Formula	System	Method	Remark	Lattice thermal conductivity at 300 K (1e17 defects/cm³) [W/(m K)]	Lattice thermal conductivity at 300 K (1e18 defects/cm³) [W/(m K)]	Lattice thermal conductivity at 300 K (1e19 defects/cm³) [W/(m K)]	Lattice thermal conductivity at 300 K (1e20 defects/cm³) [W/(m K)]	Lattice thermal conductivity at 300 K (1e21 defects/cm³) [W/(m K)]
4H-carborundum	Bᵢ, 4H phase, defects with charge +1, ignoring phonon scattering by free carriers, mean over crystal directions	PBEsol (partly with r2SCAN force constants) + T-matrix and Boltzmann transport	the same calculation in r2SCAN missed its lab check on dopants that give free carriers; the defect's scattering is probably a little low; from a small supercell, whose images affect the defect strongly	425	421	387	267	137